Simulation summary

DFT-r2SCAN run on VTe2, free-standing 2D crystal finished: highest spin moment of any atom = 1.259 Bohr magnetons